Calculated properties

formula, case, method, remark, shortest bond from adsorbate Ni to surface Ni [Å], shortest bond from adsorbate C to surface Ni [Å], shortest bond from adsorbate O to surface Ni [Å], longest Ni-C bond length within the adsorbate [Å], longest C-O bond length within the adsorbate [Å]
Ni(CO)4 adsorbed on Ni-terminated δ-Ni2Si(100) (axes b < a < c) precovered with 22.9 Ni per nm², in-plane cell area 1.05 nm², rev-vdW-DF2, it may split as it lands, 2.33, 1.86, 2.02, 2.07, 1.23